First-principles data

At the r²SCAN level, B3AlN3Sb (space group Pm) shows a mean first-shell distance ⟨R⟩ for the B site of 1.548 Å. According to r²SCAN, monoclinic InB₂NAsP (space group #6) (remark: doubtful: the result may have an error that comes from the set-up or the analysis) has a mean first-shell distance ⟨R⟩ for the B site of 1.944 Å. At the r²SCAN level, Y2Cr2B3 (space group C2/m) shows a mean first-shell distance ⟨R⟩ for the B site of 2.005 Å. At the HSE level, B7N2P2As3 (space group Cm) shows a mean first-shell distance ⟨R⟩ for the B site of 1.866 Å. At the r²SCAN+rVV10 level, monoclinic B₄N₂PSb (space group #8) shows a mean first-shell distance ⟨R⟩ for the B site of 1.508 Å.